RhRuNbSc [F4̄3m] by PBEsol → volume per atom 15.7 Å³/atom
VMg₂I₆ [P1̄] by r²SCAN+D3(BJ) → unit-cell parameter a 4.128 Å, unit cell dimension b 8.369 Å, lattice constant c 9.307 Å